{"compound": "HgZnI4", "space_group": "I41cd", "system": "(101) surface", "method": "DFT (r2SCAN)", "remark": "may be polar", "surface energy [J/m2]": 0.13}
{"compound": "AgInS2 (silver indium disulfide)", "space_group": "Fd-3m, #227", "system": "(311) surface", "method": "DFT (r2SCAN)", "remark": "may be polar", "surface energy [J/m2]": 0.59}